Simulation summary

## amorphous HfO2 with 6.7 F atoms/nm², As atom (bonded to 3 H, and to Hf of the surface) of intact adsorbed AsH3, coverage 0.84 × 10¹⁴ cm⁻²
PBEsol ΔSCF on r²SCAN+rVV10 geometries results
remark: not checked against measurements; one small patch, and a learned potential made the glass; the surface is metastable, as it has a lower form; a bond of the surface opens
As 3d5/2 chemical shift referenced to the arsenic atom bonded to 3 H in the free AsH3 molecule: 0.04 eV

## reaction Ru(Me-amd)2(CO)2* → Ru(CH3NC(CH3)NCH2)(Me-amd)(CO)2* + H* on Ru(0001) precovered with 3.8 NH per nm², 1.59 nm² cell, Me-amd: N,N'-dimethylacetamidinate
r²SCAN+rVV10//rev-vdW-DF2 results
remark: the same calculation in rev-vdW-DF2 missed its lab check on clean surfaces' barriers; the clean surface was searched harder than the layer
E_TS(covered) − E_TS(clean), both relative to the gas phase: 1.14 eV

## niobium trialuminide (Al3Nb) in I4/mmm, additional atom of niobium, on the Al sublattice, displacing the host Al, D0_22 type
r2SCAN results
relaxation volume V_rel calculated with a supercell of 256 lattice sites: 27.7 Å^3
separation between the defect atom and its nearest Al neighbour: 2.48 angstrom

## O-site N near the a-Al2O3/a-InGaZnO4 interface, 0.6 Å from interface 2 in a-InGaZnO4, coordinated by 1 Al, 1 Ga and 1 In
r2SCAN results
remark: one site in one model; includes a wider rearrangement of the stack; not converged with the cell's size; an unsure charge correction; the same calculation in HSE06 missed its lab check
effective U for charge state +2: -1.10 eV
effective U for charge state +1: 1.30 eV